formula, case, method, remark, result
"methylated amorphous SiO2 (a model of SiOCH), with 2.8 Si-CH3 and 1.4 OH per nm²", "reaction O-H* + SiMe2(NMe2)2 → O-SiMe2(NMe2)* + HNMe2 (SiMe2(NMe2)2 = bis(dimethylamino)dimethylsilane), 1.45 nm² cell", HSE06-D3(BJ)//r2SCAN+rVV10, r2SCAN+rVV10 missed its lab check on barriers; one patch of a glass that a learned potential made; the slab may have a lower form, activation barrier from the adsorbed state 0.60 eV; ETS relative to the separated reactants -0.35 eV
"step-and-terrace 4H-SiC(0001) surface, H-covered, with a step height of one bilayer", "reaction SiH3(g) + H* → SiH4(g) (abstraction by a radical) at a surface C atom at a step's edge, 2.62 nm² supercell", r2SCAN+rVV10, this method missed its lab check on barriers; a barrierless path may exist, "activation energy from the adsorbed state 0.65 eV; ETS relative to separated reactants 0.44 eV; reverse reaction barrier relative to the adsorbed product state 0.22 eV; energetic span of the reaction path, desorption included (largest rise from any state to a later one) 0.65 eV"
Si(100) 2×1 with both atoms of every dimer bearing one H, "etch step (*Si)2SiCl2 → the surface without it + SiCl2(g) (SiCl2 leaving; once the site has reacted with 1 HCl), 1.18 nm² supercell", HSE06-D3(BJ)//r2SCAN+rVV10, r2SCAN+rVV10 missed its lab check on barriers; a spin crossing wasn't calculated; its electronic state is in doubt; the saddle may be that of another motion, "energy barrier 3.17 eV; activation energy of the reverse reaction, measured from the adsorbed products 0.03 eV"
"monoclinic ZrO2(-111), hydroxylated (4.5 bridging OH per nm²)", "reaction Ru(dmbd)(CO)3 → RuC9H10O3* (in which its C bonds to the surface's O; Ru(dmbd)(CO)3 = tricarbonyl(2,3-dimethylbutadiene)ruthenium), surface cell area 1.33 nm²", r2SCAN+rVV10, this method missed its lab check on barriers, activation barrier from the adsorbed state 0.86 eV; ETS relative to the separated reactants -0.08 eV
"AlN(0001) with a mixed 3:1 NH2:NH3 termination, one group on every top Al atom", "reaction Hacac → C5H7O2* + H* (Hacac = acetylacetone (enol)), surface cell area 1.00 nm²", HSE06-D3(BJ)//r2SCAN+rVV10, "r2SCAN+rVV10 missed its lab check on barriers; from a constrained structure, not a true saddle; the polar slab has an unscreened field", activation barrier from the adsorbed state 0.57 eV; ETS relative to the separated reactants 0.00 eV
amorphous HfO2 with 6.7 F per nm², "ligand transfer F* + SiCl2(CH3)2 → Cl* + SiFCl(CH3)2, which hands Cl to a top Hf atom (originally bonded to 5 F and 1 O), 1.19 nm² cell", HSE06-D3(BJ)//r2SCAN+rVV10, "r2SCAN+rVV10 missed its lab check on barriers; a higher saddle may lie on the way; one patch of a glass that a learned potential made; the barrier may be largely the molecule's release from another site; the surface is metastable, as it has a lower form", "activation energy from the adsorbed state 1.27 eV; transition state energy with respect to the separated reactants 0.13 eV; activation energy of the reverse reaction, measured from the adsorbed products 0.99 eV; effective barrier including desorption, defined as the largest rise from any state to a later state 1.27 eV"
bare (0001) face of cobalt, "reaction C4H9S* → C4H8 + SH* at a full inhibitor layer of butanethiol (bound by BuSH → C4H9S* + ½ H2; 6.1 per nm²), surface cell area 1.47 nm²", RPBE//r2SCAN+rVV10, r2SCAN+rVV10 missed its lab check on layers' densities and losses; a higher saddle may lie on the way, reaction barrier 2.48 eV
Hf2Si2O5N2 in the amorphous state, "reaction Si-O + H2O → Si-OH + H-O of one molecule with one Si-O bond, local geometry of one site picked for low-energy transition and final states: 1.62 Å bond from the attacked Si (3 O and 1 N ligands) to the leaving O (bound to 2 Si, 132° apart)", r2SCAN on r2SCAN+rVV10 geometries, "barely checked against measurements; a learned potential made the glass; other bonds change too; probably about 0.2 eV too low, to judge by coupled cluster on molecules; the search is unsure in glasses with a metal; includes the molecule's move from another atom, where it may react more easily", activation energy relative to the molecule's lowest-energy state next to the bond 1.72 eV
Cl-covered Re(0001) (3.8 Cl atoms per nm² on the terrace), "etch step *ReCl4 + *Cl → ReCl5(g) (the Re is an adatom, and takes Cl from the terrace), 1.05 nm² supercell", RPBE//r2SCAN+rVV10, not checked against measurements; a higher saddle may lie on the way, "energy barrier 0.36 eV; activation energy of the reverse reaction, measured from the adsorbed products 0.19 eV"
"B/P co-doped amorphous silica (3 B and 2 P per 14 Si, Si28B6P4O75 supercell)", "reaction P=O + HF → P(F)-OH of one molecule with one P=O bond, bond with the minimum transition-state energy among those sampled", r2SCAN on r2SCAN+rVV10 geometries, "barely checked against measurements; the glass is a bond-switching model; probably about 0.2 eV too low, to judge by coupled cluster on molecules", activation energy relative to the molecule's lowest-energy state next to the bond 0.53 eV
clean (11-20) surface of InN, "reaction Sc (adatom) + In (top layer) → Sc (top layer) + In (adatom) (an adatom's exchange into the top layer), 1.40 nm² supercell", rev-vdW-DF2//r2SCAN+rVV10, not checked against measurements, "barrier height with respect to an intermediate 0.01 eV; backward reaction barrier 3.38 eV; Ea,overall (largest energy increase from any state to a later one) 0.03 eV"
bare Cu(111), "reaction C2H3O2* + NH3 → AcOH + NH2* at a full inhibitor layer of acetic acid (bound by AcOH → C2H3O2* + ½ H2; 6.7 per nm²), 1.48 nm² cell", r2SCAN+rVV10, this method missed its lab check on layers' densities and losses; includes a rearrangement of the surface; other bonds change too, activation barrier from the adsorbed state 0.82 eV
"Si0.5Ge0.5(100)-(2×1), with one H on each dimer atom", "etch step H2O2(g) → H2O (near the surface, with no covalent bond to it) + O (on its neighbour Si and the site's own Ge), with the surface's Si-Ge (the named bond) parted (the first reaction of H2O2 near the Ge-Si dimer bond of (*Ge)2(*SiH)GeH), 1.22 nm² supercell", r2SCAN+rVV10, this method missed its lab check on barriers; another bond may react more easily; one random arrangement of the alloy, "activation energy from the adsorbed state 0.72 eV; transition state energy with respect to the separated reactants 0.46 eV; backward reaction barrier 5.24 eV; Ea,overall (largest rise from any state to a later one) 0.72 eV"
otherwise H-covered InN(0001), "reaction Al(CH3)3(g) + NH2* → NH(Al(CH3)2)* + CH4(g) (exchange with a surface group; the two bonds swap partners) at a surface In atom, H on three top atoms in four, a neighbouring In bears H, 1.30 nm² cell", rev-vdW-DF2//r2SCAN+rVV10, not checked against measurements; other bonds change too; the surface rearranged as it relaxed, Ea (relative to the path's starting point) 1.69 eV; ETS relative to separated reactants -0.04 eV; reverse reaction barrier relative to the adsorbed product state 1.16 eV
bare (110) face of molybdenum, "reaction SiMe3(NHSiMe3) → hmds* + H* (by N-H scission; SiMe3(NHSiMe3) = hexamethyldisilazane), surface cell area 1.12 nm²", rev-vdW-DF2//r2SCAN+rVV10, r2SCAN+rVV10 missed its lab check on barriers, activation barrier from the adsorbed state 0.68 eV; ETS relative to the separated reactants -0.18 eV
otherwise bare Si0.75Ge0.25(001)-2×1, "reaction H* + H* → H2(g) (recombinative desorption) at the two atoms of one dimer (Si-H and Si-H), 2.41 nm² supercell", rev-vdW-DF2//r2SCAN+rVV10, r2SCAN+rVV10 missed its lab check on barriers; one random arrangement of the alloy, activation energy Ea 2.29 eV; reverse reaction barrier relative to the adsorbed product state 0.60 eV
clean (10-10) surface of GaN, "reaction Be (adatom) + Ga (top layer) → Be (top layer) + Ga (adatom) (an adatom's exchange into the top layer), 1.32 nm² supercell", ωB97M-V//r2SCAN+rVV10, not checked against measurements, activation energy Ea 0.52 eV; backward reaction barrier 2.61 eV
amorphous Al2O3 with 7.2 OH/nm², "reaction O-H* + SiMe3(NMe2) → O-SiMe3* + HNMe2 (first ligand exchange), 1.11 nm² supercell", rev-vdW-DF2//r2SCAN+rVV10, r2SCAN+rVV10 missed its lab check on barriers; one patch of a glass that a learned potential made; the barrier may be largely the molecule's release from another site; the saddle may be that of another motion, "activation energy from the adsorbed state 0.71 eV; ETS relative to separated reactants -0.30 eV; reverse reaction barrier relative to the adsorbed product state 1.28 eV; energetic span of the reaction path, desorption included (largest rise from any state to a later one) 0.72 eV"
otherwise clean Si(001)-(2×1) surface, "reaction Cl* + H* → HCl(g) (recombinative desorption) at the two atoms of one dimer (Si-Cl and Sn-H), 2.36 nm² supercell", rev-vdW-DF2//r2SCAN+rVV10, r2SCAN+rVV10 missed its lab check on barriers, "activation energy Ea 1.61 eV; reverse reaction barrier relative to the adsorbed product state 0.14 eV; energetic span of the reaction path, desorption included (largest rise from any state to a later one) 1.79 eV"
"fluorinated anatase TiO2(001), with 4.7 terminal F per nm²", "etch step HBr(g) → Br (on 1 Ti) + H (on 1 O) (HBr splitting its H-Br bond, starting over Ti and O), 1.28 nm² supercell", r2SCAN+rVV10, not checked against measurements; a higher saddle may lie on the way; the saddle covers only a later part of the step, "activation energy from the adsorbed state 0.20 eV; transition state energy with respect to the separated reactants -0.11 eV; Ea,overall (largest rise from any state to a later one) 0.20 eV"
amorphous SiCN:H dielectric whose H atomic fraction is 39% (represented by Si36N22C28H54), "reaction Si-CH3 + H2O → Si-OH + CH4 of one molecule with one Si-CH3 bond, bond with the minimum transition-state energy among those sampled", r2SCAN+rVV10, "barely checked against measurements; the glass is a bond-switching model; probably about 0.2 eV too low, to judge by coupled cluster on molecules", activation energy relative to the molecule's lowest-energy state next to the bond 1.91 eV
bare TiN(100), "reaction HCOOH → CHO2* + H* (by C-H scission, on the surface's metal atoms), 1.16 nm² cell", optB88-vdW//r2SCAN+rVV10, r2SCAN+rVV10 missed its lab check on barriers, activation barrier from the adsorbed state 1.13 eV; ETS relative to the separated reactants 0.06 eV
Cl/Ge(110), "reaction H(g) + Cl* → HCl(g) (abstraction by a radical) at a surface Ge atom, 1.36 nm² supercell", rev-vdW-DF2//r2SCAN+rVV10, r2SCAN+rVV10 missed its lab check on barriers; includes the strain of a crowded layer, "activation energy from the adsorbed state 0.00 eV; ETS relative to separated reactants -0.17 eV; reverse reaction barrier relative to the adsorbed product state 1.89 eV; energetic span of the reaction path, desorption included (largest rise from any state to a later one) 0.30 eV"
clean GaN(10-10), "etch step (*N)2(*NH)GaCl → the surface without it + GaCl(g) (GaCl leaving; once the site has reacted with 1 HCl), cell area 0.99 nm²", HSE06-D3(BJ)//r2SCAN+rVV10, not checked against measurements; a higher saddle may lie on the way; a spin crossing wasn't calculated; it's only for a move to another site; the saddle covers only part of the step; the saddle may be that of another motion, "reaction barrier 3.78 eV; activation energy of the reverse reaction starting from the adsorbed products 0.12 eV; overall reaction barrier, taken as the greatest climb from any state to a later one on the energy profile including desorption 7.21 eV"
a-Si:H with C_H = 10 at.% (simulation cell: H12Si108), "reaction Si-Si + HF → Si-F + H-Si of one molecule with one Si-Si bond, bond with the minimum transition-state energy among those sampled", rev-vdW-DF2 on r2SCAN+rVV10 geometries, "barely checked against measurements; a learned potential made the glass; probably about 0.2 eV too low, to judge by coupled cluster on molecules", activation energy relative to the molecule's lowest-energy state next to the bond 0.19 eV
bare (111) face of platinum, "reaction Ru(tmm)(CO)3 → C7H5O3Ru* + H* (by C-H scission; Ru(tmm)(CO)3 = tricarbonyl(trimethylenemethane)ruthenium), surface cell area 1.07 nm²", r2SCAN+rVV10, this method missed its lab check on barriers; its electronic state is in doubt; the adsorbed molecule has a nearly broken bond, activation barrier from the adsorbed state 0.94 eV
organosilicate glass (SiCOH) with 25% of its bridges as Si-CH2-Si (Si32C16O48H32 model), "reaction Si-O + HCl → Si-Cl + H-O of one molecule with one Si-O bond, bond with the minimum transition-state energy among those sampled", PBE0-D3(BJ) on r2SCAN+rVV10 geometries, "barely checked against measurements; the glass is a bond-switching model; probably about 0.2 eV too low, to judge by coupled cluster on molecules; the attacked bond doesn't fully break", activation energy relative to the molecule's lowest-energy state next to the bond 1.39 eV
PSG with a 1:8 P:Si atomic ratio (modeled as Si32P4O74), "reaction P-O + HF → P-F + H-O of one molecule with one P-O bond, one bond selected for low ETS, r = 1.58 Å, CN(attacked P) = 4 O, CN(leaving O) = 2 P, θ(P–O–P) = 132°", r2SCAN on r2SCAN+rVV10 geometries, "barely checked against measurements; the glass is a bond-switching model; other bonds change too; probably about 0.2 eV too low, to judge by coupled cluster on molecules; the highest of 3 saddles; the molecule is no longer intact at the start; the H passes by way of another atom; a higher saddle may lie on the way", activation energy relative to the molecule's lowest-energy state next to the bond 0.76 eV
"fluorinated wz-ZnO(10-10), 11.9 F nm⁻²", "ligand transfer F* + SiHCl(CH3)2 → H* + SiFCl(CH3)2, which hands H to a top Zn atom (originally bonded to 4 F and 1 O), 1.34 nm² supercell", RPBE//r2SCAN+rVV10, "r2SCAN+rVV10 missed its lab check on barriers; other bonds change too; the surface is metastable, as it has a lower form", "activation energy from the adsorbed state 0.75 eV; transition state energy with respect to the separated reactants 1.23 eV; activation energy of the reverse reaction, measured from the adsorbed products 0.94 eV; effective barrier including desorption, defined as the largest rise from any state to a later state 1.23 eV"
"Ir(111) surface, no adsorbates or surface termination groups", "reaction B2H6 → H* + B2H5* (dissociative adsorption), 1.02 nm² supercell", r2SCAN+rVV10, this method missed its lab check on barriers; no saddle was found, Ea (relative to the path's starting point) 0.00 eV
"GaAs(100)-(2×2), ending in As dimers with one H each", "etch step *AsH + HF(g) → F (on 2 Ga) + *AsH-H (HF splitting its H-F bond), 1.28 nm² supercell", RPBE//r2SCAN+rVV10, not checked against measurements, activation energy from the adsorbed state 0.98 eV; transition state energy with respect to the separated reactants 0.92 eV; backward reaction barrier 1.01 eV
Nb(110) with 0.8 F per nm² on its terrace, "etch step *Nb + *F → NbF(g) (the Nb is an adatom, and takes F from the terrace), 1.23 nm² cell", rev-vdW-DF2//r2SCAN+rVV10, not checked against measurements; a higher saddle may lie on the way; its electronic state is in doubt, "energy barrier 0.48 eV; activation energy of the reverse reaction, measured from the adsorbed products 0.04 eV"